## Cs6BSb3 [P2_1/m]
r²SCAN+rVV10 results
bulk modulus: 15 GPa

## Cs2MgSiTe4 [I-42m]
r²SCAN+rVV10 results
bulk modulus: 20 GPa